First-principles data

## PtNiGeSi in Pm, Co_Pt center (next to 2 Ge, 2 Ni, 2 Pt and 4 Si), 1/8 substitution
PBE results
lattice constant a: 5.413 Å
lattice constant b: 3.548 Å
lattice constant c: 5.984 Å
mean distance from the doped site to its 10 nearest neighbours: 2.576 Å
change in volume per atom: -1.517 %

## MgCu2-type SrPt2, V_Sr⁰ center, 24-atom simulation cell, Pt-rich chemical potentials
PBE results
formation energy: -0.64 eV

## ZrPtSe4 in P-3m1, Sb_Pt center, 1/4 substitution
PET-MAD-S 1.6 (machine-learned potential) results
remark: doubtful: it includes the strain energy of another functional's geometry
substitution energy: 0.96 eV

## Hf2Zr2Te3Se3S2, sheet
HSE06@PBE results
ionization potential: 5.34 eV

## alpha-silicon nitride, B_Si center (site 2 of 2), 1/12 substitution
r²SCANh results
remark: doubtful
net spin moment of the cell: 0.000 μB
largest spin moment on one atom: 0.178 μB

## ZrTiP2Cl2 in Pmm2, sheet, 1 layer
LDA results
remark: doubtful
work function: 5.76 eV

## TiMoP2(010) surface in Imm2, 6.6 Å thick
PBEsol results
remark: doubtful: the average over energy may be far from the value at the Fermi level itself, and can even change the other way
density of states within about 0.2 eV of the Fermi level: 0.742 states/eV per atom

## gold(I) oxide in the cuprite structure, V_O⁰ center, 24-atom supercell
PBEsol0 results
calculated widest gap near the Fermi level: 2.443 eV
calculated gap between filled and empty levels: 2.443 eV

## TiTaCo3Al3 in P-4m2, Al_Ti⁰ center, 32-atom supercell
PBEsol results
density of states within about 0.4 eV of the Fermi level: 0.979 states/eV per atom

## YSn3(111) surface in Pm-3m, 8.0 Å thick
LDA results
mean distance to the nearest neighbour: 3.160 Å
distance between the film's outermost nuclei: 5.467 Å
shortest distance between two atoms: 3.073 Å

## Fe3Cu in Pm-3m
LDA results
formation energy: 0.12 eV/atom

## BiSbSTe2 in R3m, sheet, 3L
LDA results
remark: doubtful
electron affinity: 4.08 eV

## indium, (110) film, ~13 Å thick, outermost In replaced by Ag
PBEsol results
mean distance to the nearest neighbour: 2.876 Å
height between the outermost atoms: 9.396 Å
distance from a replaced site to the nearest atom of the rest of the film: 2.792 Å

## Al2PAs in R3m, (11-20) surface, 9.9 Å film
PBE results
surface energy: 0.78 J/m2

## A15 niobium-tin, As_Sn center, doped with 12.5% arsenic
PBEsol results
lattice constant a: 5.235 Å
mean distance from the doped site to its 12 nearest neighbours: 2.852 Å
change in volume per atom: -1.174 %

## Ti3GeO8 in Imm2
LDA results
formation energy: -2.97 eV/atom